DFT results

With PBEsol, we obtain for TlNiGaF6 (P312, trigonal) an elastic stiffness coefficient c44 of 14.32 GPa, a maximum site-projected spin moment of 1.689 Bohr magnetons, a ν (Hill average) of 0.338, a longitudinal wave velocity of the polycrystalline aggregate of 3.579 km/s, a polycrystalline transverse sound velocity of 1.770 km/s and a Debye characteristic temperature from elastic data of 235.4 K.

With PBEsol, we obtain for Zr4RuPd (P4/mmm, tetragonal) a near-Fermi-level density of states (DOS, window half-width ≈ 0.2 eV) of 0.798 states/eV per atom.

Calculations on CsClF6 (R-3m) with r²SCAN yield an absorption edge at α = 10 μm⁻¹ of 3.482 eV, a R(589 nm) of 10.07 %, an index of refraction at 589 nm of 1.930 and an optical constant k at λ = 589 nm of 0.000.

With WC, we obtain for B1 AlN a m_h* (harmonic average over directions) of 0.585 m₀.

With PET-OMat-S (machine-learned potential), we obtain for TiMoAs2 (Pmc21, orthorhombic) (+1% [001] uniaxial strain) a strain-induced change in total energy of 0.838 meV atom⁻¹ and an axial stress under uniaxial loading (tensile positive) of 1.567 GPa.

Calculations on Ba2SrPbTe4 (P2/m, monoclinic) with r²SCAN yield a bulk modulus B of 34 GPa.

With LAK, we obtain for ordered AlP0.2As0.8 (Imm2, orthorhombic) a m_h* (harmonic average over directions) of 0.352 m₀.

Calculations on In6Te2Se3S (P3m1) with r²SCAN+D3(BJ) yield an elastic stiffness coefficient c13 of 11.57 GPa, an elastic stiffness coefficient c33 of 29.67 GPa, an elastic stiffness coefficient c44 of 9.41 GPa and a ν (Hill average) of 0.259.

With TASK, we obtain for TiMn2Ga5 (I4/mmm, tetragonal) a magnetization M of 0.81 μ_B/atom.

Calculations on WV2Se4Te2 (P3m1) (spins ferromagnetic) with MVS yield a theoretical E_gap of 0.00 eV.

With SevenNet-0 (machine-learned potential), we obtain for NaIrF6 (R-3m, rhombohedral) an elastic stiffness coefficient c11 of -14.64 GPa, an elastic stiffness coefficient c12 of 62.03 GPa, an elastic stiffness coefficient c13 of 20.69 GPa, an elastic stiffness coefficient c33 of 44.32 GPa and an elastic stiffness coefficient c44 of -2.29 GPa.

Calculations on K2TiBr4I2 (C2/m, monoclinic) (at 3 GPa) with r²SCAN yield a theoretical direct band gap of 1.410 eV.